crystal; case; functional; remark; result
vertical heterostructure of one MoSe₂ monolayer on one polar α-In₂Se₃-type Ga₂Se₃ monolayer; 2×2 on √3×√3 cells, rotated by 30°, the polar layer strained to fit, as the polar layer's dipole switches from away from MoSe2 to toward it; HSE06 on r2SCAN+rVV10 geometries; not checked against measurements; "change in the valence band offset (MoSe2's edge minus the polar layer's) -1.242 eV; change in the conduction band offset (MoSe2's edge minus the polar layer's) -1.257 eV; change in the mean electrostatic potential at MoSe2's atoms relative to the polar layer's 1.231 V"
monolayer WSe2 on a polar monolayer of α-In2Se3-type Ga2Se3; 2×2 on √3×√3 cells, rotated by 30°, the polar layer strained to fit, as the polar layer's dipole switches from away from WSe2 to toward it; rev-vdW-DF2 with spin-orbit coupling; "not checked against measurements; rough, as the gap is nearly or fully closed"; "change in the valence band offset (WSe2's edge minus the polar layer's) -0.932 eV; change in the mean electrostatic potential at WSe2's atoms relative to the polar layer's 0.932 V"
monolayer WSe2 on a polar monolayer of α-In2Se3-type In2S3; 2×2 on √3×√3 cells, rotated by 30°, the polar layer strained to fit, as the polar layer's dipole switches from away from WSe2 to toward it; HSE06 on r2SCAN+rVV10 geometries; not checked against measurements; "change in the valence band offset (WSe2's edge minus the polar layer's) -1.589 eV; change in the conduction band offset (WSe2's edge minus the polar layer's) -1.590 eV; change in the mean electrostatic potential at WSe2's atoms relative to the polar layer's 1.566 V"